amorphous-phase InGaZnO4, reaction Ga-O + H2 → Ga-H + H-O of one molecule with one Ga-O bond, at one 1.89 Å bond picked for a low transition state, with the attacked Ga bonded to 5 O, and the leaving O to 2 Ga and 1 Zn at angles of 96° and 149° to the bond by r²SCAN+rVV10 (remark: barely checked against measurements; a learned potential made the glass; other bonds change too; probably about 0.2 eV too low, to judge by coupled cluster on molecules; the search is unsure in glasses with a metal; reducing the cations instead may be far more favourable; the attacked bond doesn't fully break) -> TS energy (relative to the isolated molecule and bare glass) 0.99 eV
amorphous Si3N4 with surface densities of 4.3 NH2 and 4.3 NH per nm², reaction N-H* + HfCp(NMe2)3 → N-Hf(C5H5)(NMe2)2* + HNMe2 (HfCp(NMe2)3 = (cyclopentadienyl)tris(dimethylamido)hafnium) at a full inhibitor layer of 2,2,6,6-tetramethyl-3,5-heptanedione (enol) (bound by Hthd + NH2* → C11H19O2* + NH3; 1.7 per nm²), less one molecule per cell,, 1.16 nm² cell by HSE06-D3(BJ)//r²SCAN+rVV10 (remark: not checked against measurements; its edge-sharing tetrahedra may be unusually reactive; one patch of a glass that a learned potential made; the reference layer relaxed to a lower form; the slab has a lower form) -> apparent activation energy relative to the separated reactants 0.00 eV, activation energy E_a referenced to the adsorbed state 0.98 eV, ΔE‡ shift of the TS level by the inhibitor (inhibited − uninhibited, best site on each) 0.59 eV, E(adsorbed products) − E(separated reactants) -0.40 eV, ΔE, separated reactants → separated products -0.73 eV
a-HfO2 (6.7 OH/nm²), reaction [C2H5O]* + HfCl4 → Cl* + [C2H5O]HfCl3 at a full inhibitor layer of ethanol (bound by EtOH + OH* → C2H5O* + H2O; 5.9 per nm²), less one molecule per cell,, 1.19 nm² cell by r²SCAN+rVV10 (remark: not checked against measurements; from a constrained structure, not a true saddle; one patch of a glass that a learned potential made; the top may be a constrained point on the way into the layer) -> apparent activation energy relative to the separated reactants -0.48 eV
porous organosilicate glass (SiCOH) with a CH3:Si ratio of 2:3 (Si27C18O45H54 model), reaction Si-O + HBr → Si-Br + H-O of one molecule with one Si-O bond, at one 1.63 Å bond picked for a low product, with the attacked Si bonded to 3 O and 1 C, and the leaving O to 2 Si at an angle of 151° to the bond by rev-vdW-DF2 on r²SCAN+rVV10 geometries (remark: barely checked against measurements; the glass is a bond-switching model; probably about 0.2 eV too low, to judge by coupled cluster on molecules) -> TS energy (relative to the isolated molecule and bare glass) 0.83 eV, E_TS − E(lowest state of the molecule beside the bond) 1.16 eV
a-Al2O3 (7.2 OH/nm²), reaction tBuCOOH → O2CtBu* + H* (by O-H scission; tBuCOOH = pivalic acid), 1.11 nm² cell by ωB97M-V//r²SCAN+rVV10 (remark: r2SCAN+rVV10 missed its lab check on barriers; one patch of a glass that a learned potential made; the slab has a lower form) -> apparent activation energy relative to the separated reactants -1.17 eV
a-SiO2 (4.1 OH/nm²), reaction [C4H9O3P]H* + Mo(NtBu)2(NMe2)2 → [C4H9O3P]Mo(NtBu)2(NMe2)* + HNMe2 (Mo(NtBu)2(NMe2)2 = bis(tert-butylimido)bis(dimethylamido)molybdenum) at a full inhibitor layer of butylphosphonic acid (bound by BuPO3H2 + OH* → PC4H10O3* + H2O; 3.4 per nm²), 1.45 nm² cell by HSE06-D3(BJ)//r²SCAN+rVV10 (remark: not checked against measurements; from a constrained structure, not a true saddle; one patch of a glass that a learned potential made; the slab has a lower form) -> apparent activation energy relative to the separated reactants -0.97 eV
bare copper(111), reaction Hf(NEtMe)4 → Hf(NEtMe)3* + NEtMe* (Hf(NEtMe)4 = tetrakis(ethylmethylamido)hafnium) at a full inhibitor layer of ethanol (bound by EtOH → C2H5O* + ½ H2; 4.7 per nm²), 1.48 nm² cell by optB88-vdW//r²SCAN+rVV10 (remark: not checked against measurements; from a constrained structure, not a true saddle; the inhibitors move aside, over an unknown barrier) -> apparent activation energy relative to the separated reactants 0.00 eV, activation energy E_a referenced to the adsorbed state 0.97 eV, ΔE‡ shift of the TS level by the inhibitor (inhibited − uninhibited, best site on each) 1.10 eV
bare molybdenum(110), reaction RuCp2 → C10H9Ru* + H* (by C-H scission; RuCp2 = bis(cyclopentadienyl)ruthenium), 1.12 nm² cell by optB88-vdW//r²SCAN+rVV10 (remark: r2SCAN+rVV10 missed its lab check on barriers; crowded by its periodic images) -> apparent activation energy relative to the separated reactants -2.75 eV
amorphous MoO3 with 4.1 OH per nm² (a model of molybdenum's native oxide), reaction O-H* + Mo(NtBu)2(NMe2)2 → O-Mo(NtBu)(NHtBu)(NMe2)2* (Mo(NtBu)2(NMe2)2 = bis(tert-butylimido)bis(dimethylamido)molybdenum), 1.46 nm² cell by rev-vdW-DF2//r²SCAN+rVV10 (remark: r2SCAN+rVV10 missed its lab check on barriers; a lower path may exist; one patch of a glass that a learned potential made) -> apparent activation energy relative to the separated reactants -0.95 eV
amorphous-phase Hf2Si2O5N2, reaction Si-O + HF → Si-F + H-O of one molecule with one Si-O bond, mean over 2 typical bonds by rev-vdW-DF2 on r²SCAN+rVV10 geometries (remark: barely checked against measurements; a learned potential made the glass; probably about 0.2 eV too low, to judge by coupled cluster on molecules; the search is unsure in glasses with a metal; many such bonds gave no path; the molecule may have easier ways to react; at some sites the attacked bond doesn't fully break; at some sites a higher saddle may lie on the way) -> TS energy (relative to the isolated molecule and bare glass) 0.69 eV
bare ruthenium(0001), reaction Hf(NEtMe)4 → C12H31HfN4* + H* (by C-H scission; Hf(NEtMe)4 = tetrakis(ethylmethylamido)hafnium) at a full inhibitor layer of aniline (bound by aniline → C6H6N* + ½ H2; 1.9 per nm²), less one molecule per cell,, 1.57 nm² cell by rev-vdW-DF2//r²SCAN+rVV10 (remark: not checked against measurements) -> apparent activation energy relative to the separated reactants -1.80 eV, activation energy E_a referenced to the adsorbed state 0.53 eV, ΔE‡ shift of the TS level by the inhibitor (inhibited − uninhibited, best site on each) 0.90 eV, E(adsorbed products) − E(separated reactants) -2.47 eV
bare TiN(100) slab, reaction MoOF4 → MoOF3* + F* at a full inhibitor layer of aniline (bound by aniline → C6H6N* + ½ H2; 4.5 per nm²), 1.78 nm² cell by optB88-vdW//r²SCAN+rVV10 (remark: not checked against measurements; the inhibitors move aside, over an unknown barrier; the top may be a constrained point on the way into the layer) -> apparent activation energy relative to the separated reactants 0.39 eV, ΔE‡ shift of the TS level by the inhibitor (inhibited − uninhibited, best site on each) 3.93 eV
hydroxylated monoclinic ZrO2(-111), with 4.5 bridging OH per nm², reaction [C4H10O3P]H* + HfCl4 → [C4H10O3P]HfCl3* + HCl at a full inhibitor layer of butylphosphonic acid (bound by BuPO3H2 + OH* → PC4H10O3* + H2O; 4.5 per nm²), 1.33 nm² cell by HSE06-D3(BJ)//r²SCAN+rVV10 (remark: not checked against measurements; an unconfirmed saddle; the reference layer relaxed to a lower form) -> apparent activation energy relative to the separated reactants 0.12 eV, activation energy E_a referenced to the adsorbed state 1.53 eV
native oxide of tungsten, modeled as amorphous WO3 with 4.1 OH per nm², reaction Ru(cymene)(chd) → C16H21Ru* + H* (by C-H scission; Ru(cymene)(chd) = (1,3-cyclohexadiene)(p-cymene)ruthenium), 1.46 nm² cell by HSE06-D3(BJ)//r²SCAN+rVV10 (remark: r2SCAN+rVV10 missed its lab check on barriers; a lower path may exist; its electronic state is in doubt; one patch of a glass that a learned potential made) -> apparent activation energy relative to the separated reactants 0.26 eV
a-SiN:H ([H] = 20 at.%, cell composition Si44N62H26), reaction Si-H + H2 → Si-H + H2 of one molecule with one Si-H bond, lowest found in a search over such bonds by r²SCAN+rVV10 (remark: barely checked against measurements; the glass is a bond-switching model; probably about 0.2 eV too low, to judge by coupled cluster on molecules) -> TS energy (relative to the isolated molecule and bare glass) 1.70 eV
amorphous TiO2 with 4.1 OH per nm², reaction O-H* + Ru(tmm)(CO)3 → O-Ru(CO)3(tmm·H)* (Ru(tmm)(CO)3 = tricarbonyl(trimethylenemethane)ruthenium) at a full inhibitor layer of pyridine (bound by pyridine + H* → C5H6N*; 1.4 per nm²), less one molecule per cell,, 1.46 nm² cell by optB88-vdW//r²SCAN+rVV10 (remark: not checked against measurements; one patch of a glass that a learned potential made) -> apparent activation energy relative to the separated reactants 0.02 eV, activation energy E_a referenced to the adsorbed state 0.84 eV, ΔE‡ shift of the TS level by the inhibitor (inhibited − uninhibited, best site on each) -0.07 eV, E(adsorbed products) − E(separated reactants) -1.13 eV
organosilicate glass (SiCOH) with one methyl group to three Si (modelled as Si30C10O55H30), reaction Si-CH3 + HCl → Si-Cl + CH4 of one molecule with one Si-CH3 bond, at one 1.83 Å bond picked as typical, with the attacked Si bonded to 3 O and 1 C, and the leaving C to 3 H and 1 Si at angles of 109°, 111° and 112° to the bond by r²SCAN+rVV10 (remark: barely checked against measurements; the glass is a bond-switching model; probably about 0.2 eV too low, to judge by coupled cluster on molecules) -> TS energy (relative to the isolated molecule and bare glass) 1.73 eV, E_TS − E(lowest state of the molecule beside the bond) 1.97 eV
bare tungsten(110), reaction Ru(tmm)(CO)3 → C7H5O3Ru* + H* (by C-H scission; Ru(tmm)(CO)3 = tricarbonyl(trimethylenemethane)ruthenium), 1.13 nm² cell by RPBE//r²SCAN+rVV10 (remark: r2SCAN+rVV10 missed its lab check on barriers) -> apparent activation energy relative to the separated reactants -2.44 eV
organosilicate glass (SiCOH) with CH3/Si = 1 (Si22C22O33H66 model), reaction Si-O + HF → Si-F + H-O of one molecule with one Si-O bond, at one 1.63 Å bond picked as typical, with the attacked Si bonded to 3 O and 1 C, and the leaving O to 2 Si at an angle of 133° to the bond by rev-vdW-DF2 on r²SCAN+rVV10 geometries (remark: barely checked against measurements; the glass is a bond-switching model; probably about 0.2 eV too low, to judge by coupled cluster on molecules) -> TS energy (relative to the isolated molecule and bare glass) 0.88 eV, E_TS − E(lowest state of the molecule beside the bond) 1.12 eV
amorphous-phase HfSiO4, reaction Si-O + H2 → Si-H + H-O of one molecule with one Si-O bond, at one 1.62 Å bond picked as typical, with the attacked Si bonded to 4 O, and the leaving O to 2 Si at an angle of 133° to the bond by rev-vdW-DF2 on r²SCAN+rVV10 geometries (remark: barely checked against measurements; a learned potential made the glass; probably about 0.2 eV too low, to judge by coupled cluster on molecules; the search is unsure in glasses with a metal) -> TS energy (relative to the isolated molecule and bare glass) 2.50 eV, E_TS − E(lowest state of the molecule beside the bond) 2.58 eV
a-Si2N2O (NH2: 1.7 nm⁻², OH: 3.4 nm⁻², NH: 3.4 nm⁻²), reaction O-H* + MoO2Cl2 → O-MoO2Cl* + HCl at a full inhibitor layer of (dimethylamino)trimethylsilane (bound by SiMe3(NMe2) + H* → SiC3H9* + C2H7N; 2.5 per nm²), 1.18 nm² cell by r²SCAN+rVV10 (remark: not checked against measurements; its edge-sharing tetrahedra may be unusually reactive; one patch of a glass that a learned potential made; the slab has a lower form) -> apparent activation energy relative to the separated reactants 0.86 eV, activation energy E_a referenced to the adsorbed state 1.32 eV, E(adsorbed products) − E(separated reactants) 0.74 eV, ΔE, separated reactants → separated products 0.47 eV